triclinic Zn6S2Te3Se (space group P1)
functional: DFT (PBEsol)
conduction-band effective mass: 0.11 m₀

monoclinic Mo2S2SeTe (space group C2/m), 2D sheet, 1-layer-thick film
functional: r2SCAN+rVV10
conduction-band effective mass: 0.54 m₀